## amorphous SiO2 with 4.1 F per nm², etch step (*O)2SiF2 + CHF3(g) → (*O)SiF3 + *OCHF2 (CHF3 breaking the Si-O back bond; once the site has reacted with 1 HF), at the Si that starts bonded to F at 1.56, F at 1.57, O at 1.60 and O at 1.60 Å, whose 1.60 Å bond breaks, 1.45 nm² cell
r2SCAN+rVV10 results
remark: one edge is a state of the slab's back; one patch of a glass that a learned potential made; one site of one small amorphous model; the surface is metastable, as it has a lower form
position of the slab's highest filled level prior to reaction, with the vacuum level set to zero: -8.84 eV
vacuum-aligned LUMO level of the starting slab: -2.33 eV